Within r2SCAN, a neutral Co-on-Cu antisite (next to 8 Al, 5 Cu and 1 Ru) in Ru2CoCu2Al5 [P4mm] (40-atom cell, from the pure elements) is found to have a defect formation enthalpy ΔHf of -0.2 eV.